According to LAK on r2SCAN geometries, a Zn atom (neighbours O at 1.90, 1.99, 2.01 and 2.13 Å; H at 1.74 Å; nearest metal Zn at 2.96 Å; 1.74 Å from the defect) at interstitial H (charge 0; as H on metal; nearest metals Zn at 1.7 Å, Zn at 1.8 Å, Ga at 2.9 Å, Ga at 3.0 Å and In at 3.1 Å) in amorphous mixed oxide of indium, gallium and zinc in the atomic proportions 1:4:1 (remark: a learned potential made the glass; the structure isn't a minimum in HSE06; the isotropic part lacks core polarization; this form is never the stable one in HSE06) has an isotropic HFCC of ⁶⁷Zn of -46.9 MHz, a ⁶⁷Zn HFC tensor principal value of least magnitude of -31.4 MHz, a principal ⁶⁷Zn hyperfine coupling constant of intermediate magnitude of -42.7 MHz and a principal value of A(⁶⁷Zn) with the largest magnitude of -66.6 MHz.
At the transition-state theory on r2SCAN+rVV10 level, the reaction PH3 → PH2* + H* (with the H going to the surface's O, opening one of the surface's Si-O bonds) on amorphous SiO2 film surface with an areal OH density of 4.1/nm² (1.45 nm² supercell, gas pressure 10 Pa) (remark: this method missed its lab check on sticking probabilities; one patch of a glass that a learned potential made; the product can fall back, so it assumes a further step that takes 1 s; the slab has a lower form) shows a log₁₀ of the net reaction rate per surface site (s⁻¹) at 150 °C, side reactions ignored of -21.7, a log₁₀ of the net reaction rate per surface site (s⁻¹) at 250 °C, side reactions ignored of -18.7, a log₁₀ of the net reaction rate per surface site (s⁻¹) at 350 °C, side reactions ignored of -17.5 and a log₁₀ of the net reaction rate per surface site (s⁻¹) at 450 °C, side reactions ignored of -16.5.
According to LDA, a perovskite-type SrTiO3/BaZrO3 superlattice with (110) interfaces (alternating 3 and 1 cation planes, zero stress) (remark: not checked against measurements) has a formation energy relative to 0.75 perovskite SrTiO3 + 0.25 perovskite BaZrO3 of 130.9 meV per formula unit.
According to ωB97M-V//ωB97X-D3(BJ), gaseous NiI(NH2) (name: amidoiodonickel) (remark: not checked against measurements) has a VIE of 8.98 eV and an EA_adiab of 2.22 eV.